DFT results

When the aqueous cleavage of the Sc-N bond of Sc(OH)2(H2O)-NHSc(OH)2(H2O) (a cluster model of ScN) by HF2⁻ (3 further explicit waters, etchant at 1 mol/L, a path on which the metal first binds the new group) is calculated with ωB97M-V/C-PCM//B3LYP-D4 (remark: this method missed its lab check; the metal has fewer neighbors than in many solids, so may react far more easily than its film; the metal may hold too few waters; ωB97M-V's barriers on metals are below measured ones; forms with a further bridge, which can be much lower, were left out), the log10 of the Eyring rate constant per bond (s⁻¹) at 25 °C and 1 M etchant is 3.6.
We ran r²SCAN-D4/SMD//B3LYP-D4 on the attack of aqueous HF2⁻, accompanied by NH4⁺, that breaks the Ge–Ge bond of the Ge cluster model GeH(OH)2-GeH3 (associative reaction path, 1 M etchant as a preformed complex, 3 added explicit waters) (remark: this method missed its lab check; the change with temperature is unreliable; ωB97M-V's barriers for Ge and SiGe are far above those from measured etch rates) and found that its base-10 logarithm of the per-bond Eyring rate in s⁻¹ at 80 °C and a pre-associated etchant concentration of 1 mol L⁻¹ is -7.6.